Simulation summary

When orthorhombic Al₃VO₆ (space group Pna2₁, orthorhombic) is calculated with r2SCAN+U, the formation energy is -3.14 eV/atom. We ran r2SCAN meta-GGA on orthorhombic La₂Pa₂TiN₅ (space group Immm, orthorhombic) and found that its formation energy is -1.60 eV/atom.